Within r²SCAN, a Si-for-P substitution in H2MnPCO6 (C2/m, monoclinic) (on 1 of 4 sublattice sites) is found to have a net spin moment of the cell of 19 μB and a largest spin moment on one atom of 4.303 μB.

A neutral native Np interstitial in NpAs2 (P4/nmm, tetragonal) (simulation box of 24 atoms) was studied in GGA-PBEsol (remark: doubtful), where its net spin moment of the cell equals 25.03 μB.

Within GGA-PBEsol, a neutral Sc vacancy (site 2 of 4) in ScYN2 (R3m, rhombohedral) (simulation box of 48 atoms) (remark: doubtful: it relaxed to a cell whose proportions differ from the given one's by over 8%) is found to have a net spin moment of the cell of 0.118 μB and a largest spin moment on one atom of 0.020 μB.

Within r²SCAN, a neutral F vacancy (site 1 of 2) in VNaCs2F6 (R-3m, rhombohedral) (simulation box of 40 atoms) is found to have a net spin moment of the cell of 9 μB and a largest spin moment on one atom of 2.123 μB.

Within TASK, a neutral Ba vacancy (23-fold site) in MnBa3Ge2O8 (P-3m1, trigonal) (simulation box of 28 atoms) is found to have a net spin moment of the cell of 8 μB and a largest spin moment on one atom of 4.206 μB.

Within HSE12, a neutral S vacancy (site 3 of 4) in a sheet of ZrHf2S4Se2 (simulation box of 27 atoms) (remark: doubtful) is found to have a net spin moment of the cell of 2 μB.

Within vdW-DF-cx, a neutral O vacancy (site 4 of 5) in FeZnPO5 (P-1, triclinic) (simulation box of 32 atoms) is found to have a net spin moment of the cell of 0.000 μB and a largest spin moment on one atom of 3.792 μB.

Within DFT-LDA, Si substituting for N in Sr2H3NO6 (P-62m) (25% Si) is found to have a net spin moment of the cell of 1 μB and a largest spin moment on one atom of 0.078 μB.

A P-for-Se substitution in PdFr2Se2 (Immm, orthorhombic) (on 1 of 14 sublattice sites) was studied in r2SCAN+D3(BJ)-ATM, where its net spin moment of the cell equals 1 μB and its largest spin moment on one atom equals 0.333 μB.

Within r²SCAN, a H-for-O substitution in Zn2SiO4 (I-42d, tetragonal) (on 1 of 16 sublattice sites) is found to have a net spin moment of the cell of 1 μB and a largest spin moment on one atom of 0.076 μB.

A Bi-for-Sn substitution in TiSnO3 (P-1, triclinic) (on 1 of 6 sublattice sites) was studied in DD-RSH-CAM, where its net spin moment of the cell equals 1 μB and its largest spin moment on one atom equals 0.894 μB.

A P-for-Se substitution in NaHSe (Ama2, orthorhombic) (on 1 of 16 sublattice sites) was studied in DFT-LDA, where its net spin moment of the cell equals 0.999 μB and its largest spin moment on one atom equals 0.335 μB.